Computed values

nitrogen substituting for oxygen in amorphous InGaZnO4 generated with a cooling rate of 3 K/ps, threefold O site in the pristine host, with Zn at 1.99 Å and In at 2.03 and 2.05 Å by HISS (remark: a learned potential made the glass; not checked against measurements, and a related check on crystals missed; a single hole may be bound too weakly; one site in one model) -> donor level (+1/0) below E_c 1.69 eV, acceptor level (0/−1) below E_c 0.94 eV, donor level (+1/0) above E_v 1.97 eV, acceptor level (0/−1) above E_v 2.72 eV